DFT results

crystal; theory; stretched B-H bond length in the TS geometry (bond breaking) [angstrom]; imaginary frequency of the transition state (magnitude, rigid slab) [cm⁻¹]; net adsorbate charge at the transition state from Bader analysis [e]
elementary step BH₂OC(CF₃)(CHC(CF₃)(O))* → BHOC(CF₃)(CHC(CF₃)(O))* + H* over the Rh(100) slab; rev-vdW-DF2; 1.73; 343; -0.74